Calculated properties

When Cr substituting for Mo in WMoS4 [P-6m2] (1 in 4) is calculated with r²SCAN (remark: doubtful: it includes the strain energy of another functional's geometry), the substitution energy is 1.3 eV.

When P incorporated on the C sublattice (P_C) in TiTaC2 [R-3m] (substituted fraction x = 1/14) is calculated with PBEsol, the substitution energy is 1.4 eV.